{"compound": "ordered Sr0.75Ca0.25ClBr", "space_group": "Cm", "method": "r2SCAN+SOC", "calculated VBM–CBM gap [eV]": 5.53}